First-principles data

Task: estimate the HSE06@PBE result for SnGeSi2O8 (space group No. 35) (-1% uniaxial strain parallel to [100]).
Answer: calculated smallest direct gap 4.046 eV

Q: What does WC give for Heusler Rh2CuSn (space group No. 225) (+1.2% (001) biaxial strain)?
A: The calculated band gap is 0.00 eV.

Q: What does r2SCAN+rVV10 give for InNbP2I2 (space group P2/m)?
A: The mean density of states in a window of roughly ±0.2 eV centred on EF is 0.484 states/eV per atom.

Task: estimate the PBEsol result for Ir3Pb (space group No. 221) (remark: doubtful).
Answer: average vF 2.402 10⁵ m/s

Task: estimate the PET-OMat-S (machine-learned potential) result for Sn2GeTe3 (space group P-3m1) (-0.8% biaxial strain in the (10-10) plane).
Answer: volume per atom 30.6 Å^3/atom

Task: estimate the PBE result for TaV2MoCN3 (space group P3m1) (-2.4% biaxial strain in the (0001) plane).
Answer: volume per atom 9.4 Å^3/atom

Task: estimate the PBEsol result for PtCaO2 (space group No. 166).
Answer: calculated band gap 0.00 eV

Task: estimate the MACE-MPA-0+D3(BJ) (machine-learned potential) result for Zn5C2Te (space group No. 189) (-1% (0001) biaxial strain) (remark: without LO-TO splitting).
Answer: highest phonon wavenumber at q = 0 (without LO–TO splitting) 601 cm-1

Task: estimate the LDA result for Sc2Se3 (space group No. 166).
Answer: orientationally averaged effective hole mass (harmonic average) 0.668 mₑ, modulus of rigidity (Hill average) 23.31 GPa, modulus of elasticity (Hill average) 58.32 GPa, elastic modulus C11 111.0 GPa and elastic modulus C12 27.04 GPa

Q: What does PBEsol give for Na2Li2TeSe (space group No. 160)?
A: The bulk modulus B0 is 26 GPa.

Q: What does EAM (force field) give for ordered W0.5Mo0.5 (space group No. 65) (-1.2% (001) biaxial strain)?
A: The strain energy Es is 7.492 meV/atom and the average in-plane stress (tensile positive) is -6.440 GPa.

Task: estimate the PBEsol result for AuAg (space group No. 187).
Answer: total density of states (TDOS) at EF 0.303 states/eV per atom and average vF 12.30 10⁵ m/s

Task: estimate the PBEsol result for Pb3ZrSn2O9 (space group Pmm2) (+1% biaxial strain in the (001) plane).
Answer: strain energy Es 2.111 meV/atom and average in-plane stress (tensile positive) 2.463 GPa

Task: estimate the vdW-DF-cx result for SnPbSi2O8 (space group No. 6).
Answer: CBM effective mass 0.28 mₑ

Task: estimate the PBEsol result for defect chalcopyrite ZnGa2S4 (+2% (001) biaxial strain).
Answer: orientationally averaged effective hole mass (harmonic average) 0.476 mₑ, strain energy Es 3.056 meV/atom and average in-plane stress (tensile positive) 1.255 GPa

Q: What does BLYP give for Sn3Ge3N8 (space group Pm)?
A: The CBM effective mass is 0.17 mₑ.